Simulation summary

Formula, Symmetry, System, Method, Result
orthorhombic indium gallium arsenide (InGaAs2), "Pmc21, no. 26", "(010) slab, 7.2 Å film", r²SCAN+D3(BJ), E_surf 0.68 J/m^2
monoclinic CuSe2Cl, "P21/c, no. 14", "ultrathin sheet, 5 layers", rVV10, valence band maximum below the vacuum level 5.70 eV
trigonal LaSnSbO6, "P312, no. 149", "(11-20) slab, 10.7 Å film", vdW-DF3-opt2, electron affinity (EA) 4.72 eV
tetragonal intermetallic NbIr4Al5, "P4/mmm, no. 123", "(110) slab, 6.3 Å film", r2SCAN meta-GGA, mean distance to the closest neighbouring atom 2.556 angstrom; slab thickness between the outermost nuclei 4.468 angstrom; smallest interatomic separation 2.483 angstrom
δ-titanium nitride, -, "Al(Ti) defect, 1 in 16", PET-OMAD-S (machine-learned potential), ΔE_sub 1.65 eV
CoPtZn2, Fm-3m, -, DFT (PBEsol), incompressibility 195 GPa
tetragonal intermetallic Mg2HfIn, "P4/mmm, no. 123", -, r²SCAN+SOC, density of states N(E) averaged over approximately EF ± 0.4 eV 0.415 states/eV per atom
cubic sodium lead iridium hydride (NaPbIrH6), "F-43m, no. 216", "Sb(Pb) defect, 1 in 4", v2-sregTM, theoretical maximum bandgap in the neighbourhood of the Fermi energy 1.191 eV; theoretical E_gap (HOMO-LUMO) 0.048 eV